V<sub>Pd</sub><sup>0</sup> in PdFe<sub>3</sub>Ti<sub>4</sub> (P4/mmm) (32 atoms per supercell, pure elements as reference) was studied in r2SCAN (remark: doubtful), where its formation energy equals 2.13 eV. O<sub>N</sub> (next to 2 Fe) in FeAc<sub>2</sub>N<sub>3</sub> (Immm) (on 1 of 18 sublattice sites) was studied in r2SCAN, where its lattice constant a equals 3.863 Å, its lattice constant b equals 3.919 Å, its lattice constant c equals 13.02 Å, its mean distance from the doped site to its 2 nearest neighbours equals 2.104 Å and its change in volume per atom equals -0.006 %.